First-principles data

monoclinic Lu$_{2}$Mo$_{4}$O$_{15}$ [#14], gallium interstitial; r2SCAN, against HSE06's band edges; donor depth below E$_{c}$ 0.66 eV; deepest defect energy level (above the VBM or below the CBM, whichever is closer) 1.79 eV
monoclinic Ag$_{2}$HgSe$_{2}$SnTe$_{2}$ [#5]; HSE06+D3; mean atomic volume 29.3 A^3/atom